Simulation summary

Q: What does PET-MAD-S 1.6 (machine-learned potential) give for monoclinic Sr2ZnNAs in P21/m?
A: The lowest q = 0 optical phonon frequency ν_opt (minus sign if imaginary) is 67.65 cm^-1.

Q: What does PET-OMat-S+D3(BJ) (machine-learned potential) give for monoclinic Sc4CoSb in C2/c?
A: The lowest q = 0 optical phonon frequency ν_opt (minus sign if imaginary) is 72.07 cm^-1.

Task: estimate the PBEsol result for cubic Sc2CrH6 in Fm-3m.
Answer: lowest q = 0 optical phonon frequency ν_opt (minus sign if imaginary) 227.5 cm^-1

Q: What does MACE-MPA-0 (machine-learned potential) give for trigonal Pd2Ni2AgIn5 in P3m1?
A: The lowest q = 0 optical phonon frequency ν_opt (minus sign if imaginary) is 48.09 cm^-1.

Q: What does PBEsol give for tetragonal HfNi2Si2 in P4/nmm?
A: The lowest q = 0 optical phonon frequency ν_opt (minus sign if imaginary) is 87.02 cm^-1.

Task: estimate the PET-OMAD-S (machine-learned potential) result for KPbBi in P63mc.
Answer: lowest q = 0 optical phonon frequency ν_opt (minus sign if imaginary) 24.05 cm^-1

Q: What does SevenNet-0 (machine-learned potential) give for tetragonal HfNbTi3C5 in I4mm?
A: The lowest q = 0 optical phonon frequency ν_opt (minus sign if imaginary) is 101.1 cm^-1.

Q: What does PET-MAD-S 1.6 (machine-learned potential) give for Pd4SiP in I41/amd?
A: The lowest q = 0 optical phonon frequency ν_opt (minus sign if imaginary) is 88.32 cm^-1.

Task: estimate the PBEsol result for monoclinic MgCoZn12 in C2/m.
Answer: lowest q = 0 optical phonon frequency ν_opt (minus sign if imaginary) 53.32 cm^-1

Q: What does PBEsol give for NbVC in C2/m?
A: The lowest q = 0 optical phonon frequency ν_opt (minus sign if imaginary) is 169.2 cm^-1.

Task: estimate the PET-MAD-S 1.6 (machine-learned potential) result for tetragonal Sr3YZn4 in P4/mmm.
Answer: lowest q = 0 optical phonon frequency ν_opt (minus sign if imaginary) 44.41 cm^-1

Q: What does MACE-MPA-0 (machine-learned potential) give for monoclinic Sr4RhAg2 in C2/m?
A: The lowest q = 0 optical phonon frequency ν_opt (minus sign if imaginary) is 45.34 cm^-1.

Task: estimate the PBEsol result for hexagonal La3IrPd2Sn3 in P-62m.
Answer: lowest q = 0 optical phonon frequency ν_opt (minus sign if imaginary) 78.83 cm^-1

Task: estimate the MACE-MPA-0 (machine-learned potential) result for rhombohedral HgZn2S2Se in R3m.
Answer: lowest q = 0 optical phonon frequency ν_opt (minus sign if imaginary) 33.92 cm^-1

Q: What does PBEsol give for tetragonal MgZn2WN4 in I-42m?
A: The lowest q = 0 optical phonon frequency ν_opt (minus sign if imaginary) is 150.4 cm^-1.

Q: What does MACE-MPA-0 (machine-learned potential) give for ZrTi3N2 in Amm2?
A: The lowest q = 0 optical phonon frequency ν_opt (minus sign if imaginary) is 64.80 cm^-1.

Q: What does PBEsol give for NbCo4Al5 in P4/mmm?
A: The lowest q = 0 optical phonon frequency ν_opt (minus sign if imaginary) is 98.71 cm^-1.

Q: What does PET-OMat-S (machine-learned potential) give for rhombohedral Ru3RhCo3 in R3m?
A: The lowest q = 0 optical phonon frequency ν_opt (minus sign if imaginary) is 65.81 cm^-1.

Q: What does PET-MAD-S 1.6 (machine-learned potential) give for trigonal ordered In0.5Al1.5NP in P3m1?
A: The lowest q = 0 optical phonon frequency ν_opt (minus sign if imaginary) is 65.64 cm^-1.

Q: What does PBEsol give for rhombohedral RbAgF2 in R-3m?
A: The lowest q = 0 optical phonon frequency ν_opt (minus sign if imaginary) is 74.35 cm^-1, the mean high-frequency relative permittivity is 2.385, the isotropically averaged refractive index n(λ → ∞) is 1.544 and the birefringence (ne − no) is -0.025.

Task: estimate the PET-OMAD-S (machine-learned potential) result for triclinic VGa2Al8 in P-1.
Answer: lowest q = 0 optical phonon frequency ν_opt (minus sign if imaginary) 94.19 cm^-1

Task: estimate the PBEsol result for trigonal Pb2CdSeTe2 in P3m1.
Answer: lowest q = 0 optical phonon frequency ν_opt (minus sign if imaginary) 49.53 cm^-1

Task: estimate the PBEsol result for orthorhombic Ti3MoSi4 in Cmc21.
Answer: lowest q = 0 optical phonon frequency ν_opt (minus sign if imaginary) 86.59 cm^-1

Q: What does PBEsol give for SrCaHgP2 in Cmc21?
A: The lowest q = 0 optical phonon frequency ν_opt (minus sign if imaginary) is 55.35 cm^-1.